{"formula": "chlorine-passivated silicon (001) 2×1 surface at +3.0% strain parallel to the surface", "case": "reaction H(g) + Cl* → HCl(g) (abstraction by a radical) at a surface Si atom, lateral cell area of 2.51 nm²", "xc": "transition-state theory on HSE06-D3(BJ)//r²SCAN+rVV10 with a ωB97M-V cluster correction", "remark": "r2SCAN+rVV10 missed its lab check on barriers", "log rate (base 10, s⁻¹ per free site) with the gas at 1 Torr as the initial state, at 400 °C": 2.0, "log rate (base 10, s⁻¹ per free site) with the gas at 1 Torr as the initial state, at 600 °C": 2.9, "log rate (base 10, s⁻¹ per free site) with the gas at 1 Torr as the initial state, at 800 °C": 3.5, "log rate (base 10, s⁻¹ per free site) with the gas at 1 Torr as the initial state, at 1000 °C": 4.0}
{"formula": "TMS-functionalized amorphous SiO2 with 2.1 O-TMS groups/nm² and 2.1 OH groups/nm²", "case": "etch step (*O)3Si(OH) + HF(g) → (*O)2SiF(OH) + *OH (HF breaking the Si-O back bond), at the silicon atom originally bound to oxygen at 1.60, 1.61, 1.62 and 1.65 Å, with the 1.60 Å bond being cleaved, 1.45 nm² slab model", "xc": "transition-state theory on RPBE//r²SCAN+rVV10", "remark": "r2SCAN+rVV10 missed its lab check on barriers; one patch of a glass that a learned potential made; one site of one small amorphous model", "log10 of the rate of passage through the TS in s⁻¹ per free site from the gas-phase reactant at 1 Torr and 25 °C": -21.8, "log10 of the rate of passage through the TS in s⁻¹ per free site from the gas-phase reactant at 1 Torr and 250 °C": -11.6, "log10 of the rate of passage through the TS in s⁻¹ per free site from the gas-phase reactant at 1 Torr and 600 °C": -6.1, "log10 of the rate constant in s⁻¹ for reaction from the adsorbed state at 25 °C": -13.7}